rev-vdW-DF2 predicts that P adsorbed on Si-terminated PtSi(011) (axis order b < a < c, 1.3 nm⁻² of P, ground-state site) has a wavenumber ν̃ of the lowest of three localised phosphorus vibrations in a static lattice of 119 cm⁻¹, a middle of the three vibrational frequencies of P (host atoms fixed) of 215 cm⁻¹ and a highest of the three vibrational frequencies of P (host atoms fixed) of 325 cm⁻¹.